Simulation summary

Q: What does r2SCAN+rVV10 give for C17H14ClN3O4S (P-1)?
A: The volume is 10.4 Å³/atom.

Task: estimate the r2SCAN meta-GGA result for Cr2CoB2 (Immm).
Answer: states at the Fermi level 0.83 per eV per atom

Q: What does r2SCAN meta-GGA give for LaPdGa6 (P4/mmm, #123)?
A: The volume is 19.0 Å³/atom.

Q: What does r2SCAN meta-GGA give for BaAlIO6 (P312, #149)?
A: The hole mass (in the ab plane) is 6.3 m_e and the hole mass (along c) is 4.4 m_e.

Q: What does r2SCAN+rVV10 give for BaMo6Te8 (R-3, #148)?
A: The reflectance (450 nm) is 43 %, the reflectance (550 nm) is 41 %, the reflectance (633 nm) is 40 % and the reflectance (650 nm) is 39 %.

Task: estimate the r2SCAN meta-GGA result for CsAgInF6 (Imma, #74).
Answer: mean spins with what they induce (Ag) 1 μB

Q: What does r2SCAN meta-GGA give for Hf3Cu (P4/mmm, #123)?
A: The resistivity times mean free path along worst axis is 34.1 ×10⁻¹⁶ Ω m².

Q: What does r2SCAN meta-GGA give for CsRbRu2O8 (C2/m)?
A: The electron effective mass is 14.00 m_e.